First-principles data

| Formula | Symmetry | Method | Remark | Top optical phonon [cm⁻¹] |
|---|---|---|---|---|
| LiAg2Si | Fm-3m | hybrid DFT (HSE06) | without LO-TO splitting | 337 |